Crystal & Space group & Case & Functional & Remark & Result \\
\hline
ZrO2 & Pca21 & Sb on Zr's site & DFT-HSE06 & this method missed its lab check & max. stable charge state q 1 e; minimum stable charge state -1 e \\
monoclinic As2Se3 & P21/c & Sn on As's site, on the 4e site with 3 Se neighbours at a mean 2.42 Å & DD-RSH-CAM & this method missed its lab check & max. stable charge state q 1 e; minimum stable charge state -1 e \\
Si₂CN₄ & Aea2 & Al on the C site (Al_C) & DFT-HSE06 & a further charge may be stable; not checked against measurements & max. stable charge state q 3 e; minimum stable charge state -1 e \\
hexagonal MoTe₂ & - & Mg at an interstitial site (Mgᵢ) & r²SCAN+rVV10 with HSE06 band edges & a further charge may be stable; a lower state may be missing & max. stable charge state q 2 e; minimum stable charge state 0.00 e \\
h-BN & - & Mo at an interstitial site (Moᵢ) & r²SCAN+rVV10 with HSE06 band edges & a lower state may be missing; a further charge may be stable & max. stable charge state q 2 e \\
zinc-blende BP & F4̄3m & Ru on the B site (Ru_B) & DFT-HSE06 & - & max. stable charge state q 1 e; minimum stable charge state -1 e \\
Zn2SnO4 & P4122 & Hf on Zn's site, on the 4a site with 6 O neighbours at a mean 2.13 Å & DD-RSH-CAM & a further charge may be stable & max. stable charge state q 2 e; minimum stable charge state 0.00 e \\
α-SnO & P4/nmm & interstitial Ru & DD-RSH-CAM & a lower state may be missing; a charge may not be stable; this method missed its lab check & max. stable charge state q 2 e \\
β-Si₃N₄ & - & Zn at an interstitial site (Znᵢ) & DD-RSH-CAM & a lower state may be missing; this method missed its lab check & max. stable charge state q 2 e \\
ordered Hf₀.₅Zr₀.₅O₂ & P2₁ & La on the Zr site (La_Zr), alloy with ordered site occupancies & DD-RSH-CAM & the carriers may be the host's own; a charge may not be stable; this method missed its lab check & max. stable charge state q 1 e \\
Fe atom at an interstitial site inside a suspended 2H-MoS₂ monolayer & - & - & dielectric-dependent range-separated hybrid r²SCAN & a further charge may be stable & upper limit of the stable charge-state range 1 e; lowest stable charge state 0.00 e \\
hexagonal CdSe & - & Li on the Cd site (Li_Cd) & DD-RSH-CAM & a further charge may be stable; this method missed its lab check & max. stable charge state q 1 e; minimum stable charge state -1 e \\
diamond-cubic Ge & Fd-3m & Pd on Ge's site & r²SCAN with HSE06 band edges & a further charge may be stable; this method missed its lab check & max. stable charge state q 0.00 e \\
InAl7N8 & Cm & Be on In's site, an ordered alloy & DD-RSH-CAM & a lower state may be missing; a further charge may be stable; this method missed its lab check & max. stable charge state q 3 e; minimum stable charge state -1 e \\
AlSb (aluminum antimonide) & F4̄3m & Cl at an interstitial site (Clᵢ) & DFT-HSE06 & a lower state may be missing; this method missed its lab check & max. stable charge state q 1 e; minimum stable charge state -1 e \\
alpha-GeSe & - & Ti on the Ge site (Ti_Ge) & DD-RSH-CAM & this method missed its lab check & max. stable charge state q 1 e; minimum stable charge state 0.00 e \\